r²SCAN+SOC predicts that the (010) surface of SrZnSn2 (space group P21/m) (6.8 Å film) (remark: doubtful: it includes the strain energy of another functional's geometry) has a surface energy per unit area of 0.65 J m-2.
r²SCAN gives In5Al3P2Sb6 (space group Pm) an excess enthalpy over a mechanical mixture of R3m Al4PSb3 and R3m In4PSb3 of 10.87 meV/atom.
MS1 gives neutral argon in an interstitial position in Al4CoRh2 (space group P4/mmm) (28-atom cell, from the pure elements) (remark: doubtful: it includes the strain energy of another functional's geometry) a defect formation enthalpy ΔHf of 6.04 eV.
r²SCAN predicts that a neutral N interstitial in La8RhGe5 (space group I-4) (28-atom cell) has a density of states within about 0.4 eV of the Fermi energy of 0.412 states/eV per atom.
r²SCAN gives HgAsP (space group R3m) (remark: doubtful) a harmonic mean of the directional hole effective masses of 0.323 m₀.
r²SCAN gives the (100) surface plane of Cu2Ag3Co (space group C2/m) (8.2 Å film) a surface energy per unit area of 1.30 J m-2.
GGA-PBEsol predicts that the (10-10) surface of Ti2CSb (space group P63/mmc) (13.9 Å film) has a density of states within about 0.2 eV of the Fermi energy of 0.788 states/eV per atom.
GGA-PBEsol predicts that Co4ZrHf5 (space group P4/mmm) has a lattice parameter a of 3.139 Å and a length of lattice vector c of 16.63 Å.
optB86b-vdW gives Bi substituting for Hg (site 2 of 3) in Hg3Zn2Se5 (space group Cm) (1 in 9) (remark: doubtful: it includes the strain energy of another functional's geometry) a ΔE_sub of -0.04 eV.
PET-OMat-S (machine-learned potential) predicts that tantalum-site potassium in Ta2Si (space group I4/mcm) (1 in 16) has a ΔE_sub of 6.28 eV.
TASK predicts that oxygen-site fluorine (site 1 of 3) in NaH3N2C2O3 (space group P21/m) (1 in 12) has a total spin moment per cell of 0.998 Bohr magnetons and a max. atomic spin moment ms of 0.499 Bohr magnetons.
optPBE-vdW predicts that Bi3Sc10Sb5Te2 (space group Amm2) has a density of states within about 0.4 eV of the Fermi energy of 0.358 states/eV per atom.
SCAN+rVV10 gives a neutral chromium antisite on the zinc site in Al3CrZn2O8 (space group R-3m) (28-atom cell) a total spin moment per cell of 10 Bohr magnetons and a max. atomic spin moment ms of 3.623 Bohr magnetons.
r²SCAN predicts that nickel-site copper in trirutile-type Ta2NiO6 (1 in 4) has a calculated largest energy gap near the Fermi level of 0.961 eV and a calculated occupied-unoccupied gap of 0.802 eV.
r²SCAN predicts that nitrogen-site carbon (site 4 of 4) in Mo7TiN8 (space group P-6m2) (3.12% C) has a lattice parameter a of 2.849 Å, a length of lattice vector c of 22.69 Å, a mean dopant-site bond length (CN = 6) of 2.136 Å and a relative change in volume per atom of 0.261 %.
HSE gives BaRu2BP (space group I4mm) a density of states within about 0.4 eV of the Fermi energy of 0.196 states/eV per atom.
HSE predicts that F substituting for O (site 3 of 3) in NaPb2O6I (space group P21/c) (1 in 24) (remark: doubtful: a label or description may not fit the structure that was computed) has a mean distance between the dopant and the closest atom of 2.117 Å.
HSE gives a thin (001)-oriented layer of NiCoFe (about 11 Å thick (on the ordered crystal's own axes), with Al for the outermost Fe) a degree of spin polarisation around EF of -12.58 % and a max. atomic spin moment ms of 3.180 Bohr magnetons.
LDA gives MgCd3Hg4Se8 (space group C2) a calculated energy band gap of 0.91 eV.
HSE gives the (101) surface plane of Ga3NbZr4 (space group I4/mcm) (4.7 Å film) (remark: doubtful: it includes the strain energy of another functional's geometry) a surface energy per unit area of 1.81 J m-2.
vdW-DF3-opt1 predicts that potassium-site rubidium (site 2 of 3) in WK3O3F3 (space group R3) (1 in 12) (remark: doubtful: it includes the strain energy of another functional's geometry) has a ΔE_sub of 0.24 eV.
LAK gives Fe3MgO4 (space group Pm-3m) (remark: doubtful: it includes the strain energy of another functional's geometry) an excess enthalpy over a mechanical mixture of Fm-3m FeO and Fm-3m MgO of 43.56 meV/atom.
SCAN predicts that BaCu2O3 (space group P2/m) has a density of states within about 0.4 eV of the Fermi energy of 0.297 states/eV per atom.
HSE predicts that CaSn2S3 (space group I4/mmm) has a calculated largest energy gap near the Fermi level of 0.566 eV and a calculated occupied-unoccupied gap of 0.566 eV.
GGA-PBEsol predicts that a neutral vacant nickel site (site 4 of 4) in AlNi9Hf2 (space group P4/mmm) (48-atom cell) has a density of states within about 0.4 eV of the Fermi energy of 0.727 states/eV per atom.
B1WC gives a neutral germanium self-interstitial in Ge8S3Se5 (space group P1) (32-atom cell) (remark: doubtful) a calculated largest energy gap near the Fermi level of 0.556 eV and a calculated occupied-unoccupied gap of 0.556 eV.
HSE gives the (100) surface plane of CdPb3S4 (space group Imm2) (4.1 Å film) a calculated direct gap Eg,dir of 3.005 eV.
r²SCAN+rVV10 gives iron-site cobalt in IrFeO4 (space group I41md) (1 in 4) (remark: doubtful: the cells may be in different spin or electronic states, so their differences needn't come from the stated change) a ΔE_sub of 0.56 eV.
BEEF-vdW gives the (100) surface plane of Sn2Ir2Ba (space group I4/mmm) (8.9 Å film) a density of states within about 0.2 eV of the Fermi energy of 0.559 states/eV per atom.
GGA-PBEsol predicts that a thin (101)-oriented layer of Bi2Ti (about 9 Å thick, with Sb for the outermost Bi) has a work function φ of 4.12 eV.
rVV10 predicts that a 2D form of Sn2Ti2SSe7 (space group Cm) (2 layers) has a cleavage energy of 0.41 J m-2.
GGA-PBEsol gives Sc5SeS5 (space group C2/m) an average volume per atom of 18.9 Å³/atom.